Simulation summary

1. sodium niobium oxide NaNbO$_{3}$ (space group Amm2), -3% strain applied along the [010] axis: PBE electron effective mass m* 0.50 m0
2. MgZnSnSe4 (space group I-4): PBEsol electron effective mass m* 0.16 m0
3. lead zirconium titanium oxide Pb$_{3}$ZrTi$_{2}$O$_{9}$ (space group Cmmm): LAK (remark: doubtful) electron effective mass m* 0.79 m0
4. gallium aluminum nitride GaAl$_{3}$N$_{4}$ (space group P3m1), (0001) in-plane biaxial strain of +3%, no out-of-plane cell relaxation: revPBE+D3(BJ) electron effective mass m* 0.25 m0
5. magnesium zinc sulfide Mg$_{3}$ZnS$_{4}$ (space group C2/m), under biaxial strain of -2.4% in the (010) plane: r2SCAN (remark: doubtful) electron effective mass m* 0.35 m0
6. GeSi4 (space group R3m), +2% biaxial strain in the (10-10) plane: RPBE electron effective mass m* 0.27 m0
7. BaSr2Ti3O9 (space group Cmmm): PBE electron effective mass m* 0.57 m0
8. Zn$_{2}$SiO$_{4}$-II, (001) in-plane biaxial strain of +1.5%, no out-of-plane cell relaxation: r2SCAN electron effective mass m* 0.35 m0
9. In4S2SeTe, ultrathin sheet, uniaxial ΔL/L0 = +1% along the in-plane direction orthogonal to a shortest lattice vector: PBE electron effective mass m* 0.21 m0
10. Cs$_{2}$ZnSeSO$_{6}$ (space group R$\bar{3}$m), under biaxial strain of -0.5% in the (0001) plane: PBEsol electron effective mass m* 0.56 m0
11. calcium magnesium cadmium chloride CaMgCd$_{2}$Cl$_{8}$ (space group P2/m), shear strain of +1.12% between the [010] and [100] directions: PBEsol+D3(BJ) electron effective mass m* 0.45 m0
12. magnesium zinc oxide Mg$_{2}$ZnO$_{3}$ (space group P$\bar{3}$m1), +3% strain applied along the [0001] axis: LDA electron effective mass m* 0.29 m0
13. K2La2Ti3O10 (space group I4/mmm): PBE electron effective mass m* 0.64 m0
14. sodium copper oxide NaCu$_{3}$O$_{2}$ (space group R$\bar{3}$m): r2SCAN+D4 electron effective mass m* 2.17 m0
15. GeSi$_{5}$N$_{8}$ (space group I$\bar{4}$), under biaxial strain of +1.5% in the (001) plane: GFN1-xTB (tight binding) electron effective mass m* 1.10 m0
16. ScAlN2 (space group R-3m), +2% uniaxial strain along [11-20]: rSCAN (remark: doubtful) electron effective mass m* 0.39 m0